First-principles data

| Compound | Space group | Case | Method | Remark | Result |
|---|---|---|---|---|---|
| Sn2Ge3S2Se3 | Cm | (010) surface, 5.9 Å film | WC | - | calculated band gap 0.53 eV |
| Rh5Ni4 | I4/mmm | (001) surface, 3.6 Å film | r2SCAN | doubtful | workfunction 4.79 eV |
| LaYSeS | R3m | (11$\bar{2}$0)-oriented surface, 12.1 Å thick layer | LDA | - | workfunction 2.83 eV |
| YU3Bi4 | Pm-3m | - | PBEsol | - | DOS within ~0.4 eV of E$_{F}$ 2.732 states/eV per atom; spin polarization P close to the Fermi level 87.00 %; maximum site-projected spin moment 2.381 μB; energy of mixing ΔE$_{mix}$ (reference states: UBi and YBi, both in space group Fm$\bar{3}$m) 7.505 meV per atom |
| Sc$_{6}$AsS$_{5}$ | C2/m | - | BEEF-vdW | - | DOS within ~0.4 eV of E$_{F}$ 0.525 states/eV per atom |
| Ca$_{6}$AlFeO$_{2}$ | Fm$\bar{3}$m | - | PET-OMat-S (machine-learned potential) | - | bulk elastic modulus 46 GPa |
| BaZnSi | P6$_{3}$/mmc | (11$\bar{2}$0)-oriented surface, 4.3 Å thick layer | HSE06 | doubtful: it includes the strain energy of another functional's geometry | γ$_{surf}$ 0.69 J/m2 |
| Mg2CdZn2Se5 | R3m | (11-20) surface, 6.2 Å film | r2SCAN | - | calculated band gap 2.52 eV |
| Sr$_{2}$Cu | I4/mcm | (1 0 1)-oriented surface, 10.3 Å thick layer | HISS | - | calculated band gap 0.00 eV |
| Al$_{8}$P$_{3}$As$_{4}$Sb | Pm | neutral missing P atom (site 2 of 3), 64-atom cell, chemical potentials of the pure elements | r2SCAN | - | energy of formation 4.28 eV |
| Hf2In4Ga | P4/mbm | (100) surface, 15.0 Å film | PET-OMAD-S (machine-learned potential) | - | γ$_{surf}$ 1.34 J/m2 |
| MgZrGe$_{2}$O$_{7}$ | C2 | neutral H interstitial, simulation box of 33 atoms | LDA | - | net spin magnetic moment per cell 1 μB; maximum site-projected spin moment 0.527 μB |
| Ca$_{2}$AlF$_{8}$ | C2/m | (1 0 0)-oriented surface, 8.8 Å thick layer | r2SCAN | - | DOS within ~0.2 eV of E$_{F}$ 0.935 states/eV per atom |
| CaSn$_{2}$Te$_{3}$ | P$\bar{3}$m1 | (11$\bar{2}$0)-oriented surface, 11.1 Å thick layer | HSE06 | - | calculated band gap 0.77 eV |
| MgSO$_{4}$ | I4$_{1}$/amd | - | HISS | - | calculated E$_{g}$ (direct) 9.230 eV |
| LaY$_{2}$IrO$_{7}$ | Cmcm | - | r2SCAN | - | avg. distance from Y to its 4 NNs 2.275 angstrom |